First-principles data

* RuFe in #221, biaxial ε∥ = +1%, (001) plane: RPBE calculated Eg 0.0 eV